DFT results

compound	space group	case	method	remark	calculated energy band gap [eV]
CdHgS2	-	(100) film, about 10 Å thick ({110} on the underlying cubic axes), with Se for the outermost S	LDA	-	0.8
monoclinic HfNbTi2C4(0 1 0)	Cm, no. 8	6.3 Å slab	HSE06	-	0.0
tetragonal Mn3Fe3Ni4(1 1 0)	P4/mmm, no. 123	5.2 Å slab	HSE06	-	0.0
tetragonal BaCa(1 0 0)	P4/nmm, no. 129	14.0 Å slab	HSE12s	-	0.0
K2CuO2	-	slab cut parallel to the (110) plane, around 11 Å in thickness, indices relative to the ordered structure's axes, outermost Cu exchanged for Hg	LDA	-	0.0
RbNaCuAs	P21/m	-	M11	-	5.6
hexagonal BaAgP(11-20)	P63/mmc, no. 194	6.6 Å slab	HSE06	-	0.6
tetragonal InGaWO6(1 0 0)	P-421m, no. 113	7.0 Å slab	HSE06	doubtful: the cells may differ in a second way, such as a distortion that only some of them made, so their differences needn't come from the stated change	4.1
tetragonal Ru2ZnAl3(1 1 0)	P4/mmm, no. 123	8.8 Å slab	r2SCAN+SOC	-	0.0
tetragonal ScRhPtIn(1 0 0)	I-4m2, no. 119	6.4 Å slab	HSE12s	-	0.0
RhAsP	P21/c	(001) surface, 11.0 Å film	HSE06	-	0.0
tetragonal Cu2InAlSe4(1 0 0)	I-42m, no. 121	14.2 Å slab	HSE12	-	1.4
tetragonal Sc2ZrIn(1 0 0)	I-4m2, no. 119	8.7 Å slab	GGA-PBEsol	-	0.0
Ga4N3As	Cm	(010) surface, 5.0 Å film	GGA-PBEsol	-	0.9
trigonal RhCu3Al6(11-20)	P3m1, no. 156	4.1 Å slab	GGA-PBEsol	-	0.0
orthorhombic Cs2AuAs	Cmcm, no. 63	-	TASK	-	1.8
LaRh2B2N	I4/mmm	(100) surface, 7.7 Å film	r²SCAN	-	0.0
rhombohedral BaSiF6(11-20)	R-3m, no. 166	3.6 Å slab	HSE06	-	8.4
Y3IrPd2Al3	P-62m	(10-10) surface, 12.1 Å film	HSE06	-	0.0
BaCo2F6	P-31m	(11-20) surface, 8.0 Å film	HSE06	-	4.8
tetragonal Y5PdIn4(1 0 1)	P4/mmm, no. 123	6.9 Å slab	HSE06	-	0.0
orthorhombic La2PdCu(0 1 0)	Amm2, no. 38	3.9 Å slab	vdW-DF2	-	0.0
monoclinic Sc8SnSiGe2S4	C2/m, no. 12	-	HSE06	-	0.0
Ti2ZnAl3	-	slab cut parallel to the (100) plane, around 8 Å in thickness, indices relative to the ordered structure's axes, outermost Al exchanged for Sn	HSE06	-	0.0
monoclinic ScPt4In3	C2/m, no. 12	-	HSEsol	-	0.0
SrAl2H2	-	slab cut parallel to the (11-20) plane, ≈14 Å thick, H → F substitution at the outermost H sites	r²SCAN	-	0.0
Nb4Sn3	I4/mmm	(101) surface, 10.6 Å film	GGA-PBEsol	-	0.0
orthorhombic Ba2SrS3	Immm, no. 71	-	LDA	-	2.0
hexagonal LaAg2Sn(11-20)	P63/mmc, no. 194	11.9 Å slab	HSE12	-	0.0
monoclinic Zn2Ga2Al3	C2/m, no. 12	-	HSE06	-	0.0
VSe2H	R3m	-	HSE12	-	1.6
monoclinic AgCuAl	P21/m, no. 11	-	r²SCAN	-	0.0